DFT results

Q: What does DFT-r2SCAN give for NaCuSe (P4/nmm)?
A: The mean atoms-in-molecules (AIM) charge on Na is 0.84 e, the mean atoms-in-molecules (AIM) charge on Cu is 0.31 e and the mean atoms-in-molecules (AIM) charge on Se is -1.15 e.

Task: estimate the r2SCAN+rVV10 result for NaAg₂Br₃ (I4/mmm).
Answer: mean atoms-in-molecules (AIM) charge on Na 0.87 e, mean atoms-in-molecules (AIM) charge on Ag 0.52 e and mean atoms-in-molecules (AIM) charge on Br -0.64 e